First-principles data

At the r2SCAN+rVV10, with HSE06's ε∞ level, La6O6(O2)5 in C2/m shows an ω_max(Γ) with LO–TO splitting of 1182 cm⁻¹ and a total bandwidth of hyperbolic dispersion of 389 cm⁻¹.
At the r2SCAN+U, with HSE06's ε∞ level, Na2CuTiO4 in P-1 shows an ω_max(Γ) with LO–TO splitting of 741 cm⁻¹ and a zero-frequency birefringence of 3.07.
At the r2SCAN, with HSE06's ε∞ level, TiTaVO6 in P4_2nm shows an ω_max(Γ) with LO–TO splitting of 843 cm⁻¹ and a largest principal refractive index of 2.42.
According to r2SCAN+U+rVV10, with HSE06's ε∞, Cu(BF4)F in Pnma has an ω_max(Γ) with LO–TO splitting of 1168 cm⁻¹.
At the r2SCAN, with PBEsol+U's ε∞ level, Ba2InUS6 in P2_1/c shows an ω_max(Γ) with LO–TO splitting of 341 cm⁻¹ and a largest principal refractive index of 2.80.
At the r2SCAN+U, with HSE06's ε∞ level, γ-nickel orthosilicate shows an ω_max(Γ) with LO–TO splitting of 948 cm⁻¹.
According to r2SCAN+U, with HSE06's ε∞, LiNbO3-type FeScO3 has an ω_max(Γ) with LO–TO splitting of 713 cm⁻¹.
According to r2SCAN+U, with HSE06's ε∞, MnTiGeO5 in P-1 has an ω_max(Γ) with LO–TO splitting of 899 cm⁻¹ and a zero-frequency birefringence of 9.26.
At the r2SCAN+U, with HSE06's ε∞ level, Li2CuTiO4 in C2/m shows an ω_max(Γ) with LO–TO splitting of 743 cm⁻¹ and a zero-frequency birefringence of 6.00.
According to r2SCAN+U, with HSE06's ε∞, ferric arsenate in Cmmm has an ω_max(Γ) with LO–TO splitting of 860 cm⁻¹.
According to r2SCAN, with HSE06's ε∞, NiNbVO6 in C2/m has an ω_max(Γ) with LO–TO splitting of 906 cm⁻¹ and a zero-frequency birefringence of 2.31.
According to r2SCAN, with HSE06's ε∞, Gd5Sc3O12 in I2_12_12_1 has an ω_max(Γ) with LO–TO splitting of 646 cm⁻¹.
According to r2SCAN, with HSE06's ε∞, K3Bi3Ti4V2O18 in P2 has an ω_max(Γ) with LO–TO splitting of 944 cm⁻¹.
At the PBEsol+U level, manganese hexafluorozirconate in R-3 shows an ω_max(Γ) with LO–TO splitting of 634 cm⁻¹, a largest principal refractive index of 1.47 and a max. principal BEC of Zr of 4.64 e.
At the r2SCAN+U, with HSE06's ε∞ level, PbVO3 in P2_1/m shows an ω_max(Γ) with LO–TO splitting of 968 cm⁻¹.
At the r2SCAN+U, with HSE06's ε∞ level, TiV2O6 in P4_2/mnm shows an ω_max(Γ) with LO–TO splitting of 880 cm⁻¹ and a largest principal refractive index of 2.68.